DFT results

TiCoGa [Pnma, orthorhombic] by PBE → ΔH_f -0.44 eV/atom
La2MnC6Sb [R3m, rhombohedral] by r²SCAN+rVV10 → mean atomic volume 15.3 Å³/atom